First-principles data

orthorhombic ScMo3 in Immm, #71 by DFT-r2SCAN => bare plasma frequency ω_pl 5.33 eV, rms Fermi velocity ⟨v_F²⟩^(1/2) 4.29 ×10⁵ m/s, ρλ 8.46 ×10⁻¹⁶ Ω m², minimum plasma energy ħω_p 4.61 eV, maximum plasma energy ħω_p 6.08 eV, ρλ along the most favorable axis 6.94 ×10⁻¹⁶ Ω m²
orthorhombic Nb2CoRh5 in Amm2, #38 by DFT-r2SCAN => bare plasma frequency ω_pl 3.47 eV, rms Fermi velocity ⟨v_F²⟩^(1/2) 3.46 ×10⁵ m/s, ρλ 15.2 ×10⁻¹⁶ Ω m², minimum plasma energy ħω_p 2.83 eV, maximum plasma energy ħω_p 4.21 eV, ρλ along the most favorable axis 10.3 ×10⁻¹⁶ Ω m²
rhombohedral Sc3ZrCo8 in R3m, #160 by DFT-r2SCAN => bare plasma frequency ω_pl 3.08 eV, rms Fermi velocity ⟨v_F²⟩^(1/2) 2.23 ×10⁵ m/s, ρλ 13.9 ×10⁻¹⁶ Ω m², minimum plasma energy ħω_p 2.89 eV, maximum plasma energy ħω_p 3.17 eV, ρλ along the most favorable axis 13.2 ×10⁻¹⁶ Ω m²
orthorhombic Y3Ni2 in Cmmm, #65 by DFT-r2SCAN => bare plasma frequency ω_pl 3.32 eV, rms Fermi velocity ⟨v_F²⟩^(1/2) 3.44 ×10⁵ m/s, ρλ 17.1 ×10⁻¹⁶ Ω m², minimum plasma energy ħω_p 2.62 eV, maximum plasma energy ħω_p 3.93 eV, ρλ along the most favorable axis 12.8 ×10⁻¹⁶ Ω m²
monoclinic Ca3In3Ga in C2/m, #12 by DFT-r2SCAN => bare plasma frequency ω_pl 3.15 eV, rms Fermi velocity ⟨v_F²⟩^(1/2) 4.94 ×10⁵ m/s, ρλ 27.3 ×10⁻¹⁶ Ω m², minimum plasma energy ħω_p 1.66 eV, maximum plasma energy ħω_p 4.77 eV, ρλ along the most favorable axis 12.9 ×10⁻¹⁶ Ω m²
tetragonal HfRhPdGa in I-4m2, #119 by DFT-r2SCAN => bare plasma frequency ω_pl 1.71 eV, rms Fermi velocity ⟨v_F²⟩^(1/2) 3.57 ×10⁵ m/s, ρλ 66.0 ×10⁻¹⁶ Ω m², minimum plasma energy ħω_p 1.55 eV, maximum plasma energy ħω_p 2.00 eV, ρλ along the most favorable axis 46.3 ×10⁻¹⁶ Ω m²
trigonal Ti5Fe7 in P-3m1, #164 by DFT-r2SCAN => bare plasma frequency ω_pl 2.93 eV, rms Fermi velocity ⟨v_F²⟩^(1/2) 2.74 ×10⁵ m/s, ρλ 17.0 ×10⁻¹⁶ Ω m², minimum plasma energy ħω_p 2.68 eV, maximum plasma energy ħω_p 3.04 eV, ρλ along the most favorable axis 16.8 ×10⁻¹⁶ Ω m²
tetragonal Co8Cu in I4/mmm, #139 by DFT-r2SCAN => bare plasma frequency ω_pl 6.87 eV, rms Fermi velocity ⟨v_F²⟩^(1/2) 5.61 ×10⁵ m/s, ρλ 7.61 ×10⁻¹⁶ Ω m², minimum plasma energy ħω_p 6.83 eV, maximum plasma energy ħω_p 6.94 eV, ρλ along the most favorable axis 6.59 ×10⁻¹⁶ Ω m²
orthorhombic Hf4Fe3Pd in Pmmm, #47 by DFT-r2SCAN => bare plasma frequency ω_pl 4.84 eV, rms Fermi velocity ⟨v_F²⟩^(1/2) 5.38 ×10⁵ m/s, ρλ 12.1 ×10⁻¹⁶ Ω m², minimum plasma energy ħω_p 4.62 eV, maximum plasma energy ħω_p 4.95 eV, ρλ along the most favorable axis 11.3 ×10⁻¹⁶ Ω m²
triclinic Ba5La3Ga4O16 in P1, #1 by DFT-r2SCAN => bare plasma frequency ω_pl 0.56 eV, rms Fermi velocity ⟨v_F²⟩^(1/2) 0.64 ×10⁵ m/s, ρλ 110 ×10⁻¹⁶ Ω m², minimum plasma energy ħω_p 0.38 eV, maximum plasma energy ħω_p 0.74 eV, ρλ along the most favorable axis 67.8 ×10⁻¹⁶ Ω m²
LaSc2NiIr2Sn3 in Amm2 by DFT-r2SCAN => bare plasma frequency ω_pl 3.38 eV, rms Fermi velocity ⟨v_F²⟩^(1/2) 4.82 ×10⁵ m/s, ρλ 22.0 ×10⁻¹⁶ Ω m², minimum plasma energy ħω_p 2.27 eV, maximum plasma energy ħω_p 4.86 eV, ρλ along the most favorable axis 10.8 ×10⁻¹⁶ Ω m²
trigonal Hf2NbC3 in P-3m1, #164 by DFT-r2SCAN => bare plasma frequency ω_pl 4.75 eV, rms Fermi velocity ⟨v_F²⟩^(1/2) 6.49 ×10⁵ m/s, ρλ 14.6 ×10⁻¹⁶ Ω m², minimum plasma energy ħω_p 4.61 eV, maximum plasma energy ħω_p 4.82 eV, ρλ along the most favorable axis 14.2 ×10⁻¹⁶ Ω m²